Computed values

optB88-vdW//rev-vdW-DF2 predicts that the reaction HiPr-amd* → iPr-amd* + H* on Al-terminated NiAl(100) (HiPr-amd: N,N'-diisopropylacetamidine, iPr-amd: N,N'-diisopropylacetamidinate) (remark: the same calculation in rev-vdW-DF2 missed its lab check) has an activation barrier relative to the adsorbed reactant of 1.02 eV and an E_TS relative to the gas-phase reactant of -1.88 eV.

RPBE//rev-vdW-DF2 gives the reaction SiH3Cl* → SiH3* + Cl* on Si-terminated PtSi(011) (axes b < a < c) precovered with 17.7 Pt per nm² (1.58 nm² cell) (remark: an adsorbed state may be short-lived; it may split as it lands; the path may rise further; only an estimate, as no saddle converged; further bonds break past the saddle; the reactant is unbound in this method, so this means little) an activation barrier relative to the adsorbed reactant of 0.06 eV.